- cubic FeRuSi₂ (Fm-3m), spin-orbit: if heavy: r²SCAN resistivity at 300 K of a square wire 8 nm wide in r2SCAN, with any correction for spin-orbit coupling 34.1 μΩ cm